DFT results

## anatase TiO2 (space group I41/amd)
r²SCAN+rVV10 results
D<sub>calc</sub>: 3.91 g/cm³
cohesive energy of the solid: 6.91 eV atom⁻¹
measured: density = 3.9 g/cm³ (anatase, theoretical density), cohesive energy = 6.5625 eV per atom (anatase, 0 K)

## Ag2SnTe3 (space group Fddd)
r²SCAN+rVV10 results
shear modulus: 22 GPa
Young's modulus E: 60 GPa

## La<sub>3</sub>Pt<sub>2</sub>Au<sub>3</sub>Bi (space group P-62m, hexagonal)
DFT-PBEsol results
shear modulus: 28 GPa
Young's modulus E: 75 GPa

## Ag<sub>3</sub>InHfO<sub>5</sub> (space group C2/m, monoclinic)
DFT-r2SCAN results
ΔH<sub>f</sub>: -1.6 eV atom⁻¹

## CoVWN<sub>4</sub> (space group P1, triclinic)
DFT-r2SCAN results
D<sub>calc</sub>: 5.94 g/cm³
energy relative to competing phases: 243 meV atom⁻¹
cohesive energy of the solid: 5.57 eV atom⁻¹
D(E<sub>F</sub>): 0.36 per eV per atom

## Fe<sub>2</sub>HfSe<sub>4</sub> (space group P-1, triclinic)
r²SCAN+rVV10 results
ΔH<sub>f</sub>: -0.9 eV atom⁻¹

## InSi<sub>3</sub>N<sub>5</sub> (space group Pna2<sub>1</sub>, orthorhombic)
PET-MAD, harmonic, on a structure that the potential relaxed and DFT didn't results
frequency of the softest zone-centre optic mode with a machine-learning interatomic potential (negative when imaginary): 73 cm⁻¹
highest Γ-point phonon frequency without LO-TO splitting (machine-learning potential): 1098 cm⁻¹
MLIP-predicted frequency of the softest cell-doubling mode (negative for an unstable mode): 47 cm⁻¹
largest imaginary phonon frequency from a machine-learning potential (given as negative, 0 if none): 0 cm⁻¹
phonon ω<sub>max</sub> (MLIP): 1125 cm⁻¹
average vibrational frequency calculated with a machine-learned force field: 548 cm⁻¹

## Li<sub>6</sub>Mn<sub>2</sub>ON<sub>2</sub>S (30-2) surface (space group Pc, monoclinic)
DFT-r2SCAN results
remark: may be polar
surface energy γ: 1.0 J m⁻²

## Ag<sub>2</sub>S<sub>2</sub>O<sub>5</sub> (space group P1, triclinic)
r²SCAN+rVV10 results
V/N: 14 Å³ per atom

## Ti<sub>6</sub>MnSb (space group Pm-3, cubic)
DFT-r2SCAN results
net magnetization: 0.3 μB per atom

## Be<sub>6</sub>P<sub>3</sub>N (space group I-4m2, tetragonal)
DFT-r2SCAN results
net magnetization: 0.0 μB per atom

## NiPd5Tl2H2 (space group P4/mmm)
DFT-PBEsol results
net magnetization: 0.0 μB per atom

## NdVSbO (space group P4/nmm, tetragonal)
DFT-r2SCAN results
remark: 4f moments left out
net magnetization: 0.0 μB per atom

## barium cobalt telluride (BaCoTe3) (space group P21/c)
DFT-r2SCAN results
V/N: 32 Å³ per atom

## CrReF<sub>7</sub> (space group C222<sub>1</sub>, orthorhombic)
r²SCAN+U+rVV10 results
net magnetization: 0.0 μB per atom

## Sr<sub>3</sub>RuO<sub>5</sub> (space group Pnnm, orthorhombic)
DFT-r2SCAN results
V/N: 15 Å³ per atom